Formula, Symmetry, Functional, Remark, Result
nickel niobate, C2/c, r²SCAN+U+rVV10, the magnetic order is undecided, largest atomic moment 1.70 μB; magnetisation 0.18 T; lead of parallel spins over the best other order 0.0 meV per magnetic atom
U2K3O7, I4/mmm, r2SCAN meta-GGA, the magnetic order is undecided, largest atomic moment 0.44 μB; magnetisation 0.00 T; lead of parallel spins over the best other order -2 meV per magnetic atom
Cu16Zn7Sn8VS32, P1, r2SCAN meta-GGA, the magnetic order is undecided, largest atomic moment 2.12 μB; magnetisation 0.03 T; lead of parallel spins over the best other order -1 meV per magnetic atom
CdY2, I4/mmm, r2SCAN meta-GGA, -, largest atomic moment 0.31 μB; magnetisation 0.00 T; size of the spin polarisation at Fermi level 0.00 %; lead of parallel spins over the best other order -10 meV per magnetic atom
Zr15AuO32, I-42m, r2SCAN meta-GGA, -, largest atomic moment 0.99 μB; magnetisation 0.00 T; lead of parallel spins over the best other order -6 meV per magnetic atom
GaCo4Fe2Si, P4/mmm, r2SCAN meta-GGA, -, largest atomic moment 3.07 μB; magnetisation 1.42 T; size of the spin polarisation at Fermi level 74 %; lead of parallel spins over the best other order 132 meV per magnetic atom
HgCo15C16O48, R-3, r²SCAN+U, -, largest atomic moment 2.65 μB; magnetisation 0.05 T; lead of parallel spins over the best other order -6 meV per magnetic atom
Sr7CoTi6Ir2O24, Cm, r2SCAN meta-GGA, the magnetic order is undecided, largest atomic moment 2.40 μB; magnetisation 0.02 T; size of the spin polarisation at Fermi level 97 %; lead of parallel spins over the best other order -11 meV per magnetic atom